Crystal & Symmetry & Functional & Result \\
\hline
monoclinic As1 Au2 Te1 & Cm & r²SCAN+rVV10 & small-sphere absorption in water over the 400–700 nm range 13 μm²/μm³; small-sphere absorption in water over the 700–1350 nm range 6.2 μm²/μm³ \\
TiPd6Au & P4/mmm & DFT (r2SCAN) & formation energy from the elements -0.39 eV/atom \\
tetragonal Ni1 Rh1 Sn1 Ti1 & I$\bar{4}$m2 & DFT (r2SCAN) & net magnetization 0.26 Bohr magnetons per atom \\
orthorhombic Ba2 Ge5 Zn3 & Ibam & DFT (r2SCAN) & unscreened Drude ħω_p 4.10 eV; minimum unscreened plasma energy over polarizations 1.81 eV; lowest-energy plasmon 12.31 eV; solar energy absorption of an opaque layer 41 %; luminous transmittance of a 10 nm thick film 23 %; spectral width of the hyperbolic regime 0.00 eV \\